DFT results

Compound & Symmetry & Functional & Binding energy of the lowest singlet exciton by the Bethe-Salpeter equation [eV] & Separation of the lowest singlet from the first that isn't dark [meV] & Height of the lowest singlet exciton above the lowest triplet [meV] \\
\hline
Na₂Sr₃(O₂)₄ & C2/c, monoclinic & the Bethe-Salpeter equation (on r2SCAN's bands) & 2.203 & 13 & 1035.5 \\